DFT results

| crystal | symmetry | system | method | Drude plasma frequency [eV] |
|---|---|---|---|---|
| LiCaGa | Pnma | wavelength: 350, thickness: 10 | PBEsol, from the optical spectrum | 3.52 |
| PtCu4Zn2 | Immm | - | r2SCAN, from the optical spectrum | 7.53 |